Calculated properties

Q: What does DFT-r2SCAN give for CsCdAs (space group P4/nmm)?
A: The calculated smallest direct gap is 0.555 eV.

Q: What does DFT-HSE06 give for a (110)-oriented RbK2H2F surface (space group I4/mmm) (8.4-Å-thick slab)?
A: The calculated smallest direct gap is 3.773 eV.

Q: What does DFT-r2SCAN give for a (010)-oriented Cs2SrZn2Se4 surface (space group C2/m) (8.4-Å-thick slab)?
A: The calculated smallest direct gap is 1.866 eV.

Q: What does HSE06+D3 give for TaOI2 (space group C2/m)?
A: The calculated smallest direct gap is 1.884 eV.

Q: What does AM05 give for a (010)-oriented Cs2In2As2O surface (space group C2/m) (6.5-Å-thick slab)?
A: The calculated smallest direct gap is 0.947 eV.

Q: What does r²SCAN+D4 give for C3N2H4I (space group C2/m)?
A: The calculated smallest direct gap is 3.035 eV.

Q: What does DFT-HSE06 give for the (11-20) surface of GaAl4N2As3 (space group R3m) (5.5 Å film) (remark: doubtful: the cells may differ in a second way, such as a distortion that only some of them made, so their differences needn't come from the stated change)?
A: The calculated smallest direct gap is 1.254 eV.

Q: What does DFT-HSE06 give for a (100)-oriented InSb2Se surface (space group P-1) (8.0-Å-thick slab)?
A: The calculated smallest direct gap is 1.008 eV.

Task: estimate the DFT-PBEsol result for the (110) surface of CaSnO3 (space group Cmcm) (6.0 Å film).
Answer: calculated smallest direct gap 1.835 eV

Task: estimate the r²SCAN+SOC result for InGa4As4Sb (space group Cm).
Answer: calculated smallest direct gap 0.262 eV

Q: What does HISS give for an ultrathin sheet of CaS2O6 (space group R3) (2L)?
A: The calculated smallest direct gap is 8.236 eV.

Q: What does rev-vdW-DF2 give for an ultrathin sheet of zinc perrhenate (space group P-3m1) (1-layer slab)?
A: The calculated smallest direct gap is 4.022 eV.